Calculated properties

Crystal  System  Method  Remark  ⁹¹Zr quadrupole coupling constant C_Q [MHz]
m-zirconia  Ir_{Zr}, charge +2, spin 3/2, about C1 symmetry, nucleus: Zr with 7 O at 2.04 to 2.25 Å, 3.23 Å from the atom with the most spin  PBEsol on HSE06 geometries  not checked against measurements  21.2